First-principles data

## CH₂CHCHCH₂ on the (0001) surface of ruthenium
RPBE//rev-vdW-DF2 results
remark: the same calculation in rev-vdW-DF2 missed its lab check
adsorption energy (negative if bound): -1.01 eV
formation energy (against CH4(g) and H2(g)): 4.06 eV